ZnLiCsSe₂ (space group I4̄m2, no. 119) | DFT-PBEsol | directional harmonic mean hole mass ⟨1/m_h*⟩⁻¹: 0.526 m0 | VRH shear modulus G: 19.59 GPa | aggregate Young's modulus Y (VRH): 48.02 GPa | elastic stiffness c11: 65.59 GPa | elastic stiffness c12: 10.87 GPa